DFT results

Within PBE, tetragonal LaPtGe (space group I4_1md, #109) is found to have a density of states within about 0.4 eV of the Fermi energy of 0.666 states/eV per atom.
Within r2SCAN, monoclinic HfSnCl8 (space group P2, #3) (1 + 1 superlattice) (remark: doubtful) is found to have a hole effective mass mh* harmonically averaged over directions of 2.368 m₀.
trigonal Y4AlGaN6 (space group P-3m1, #164) (1 + 1 superlattice) was studied in PET-OMAD-S (machine-learned potential), where its mean atomic volume equals 12.4 Å3/atom.
Within PBE+D3(BJ), a 2D form of GeScSbSe4 is found to have a cell length a of 3.869 angstrom, an average nearest-neighbor distance of 2.673 angstrom and a height difference Δz between the highest and lowest atoms of 9.894 angstrom.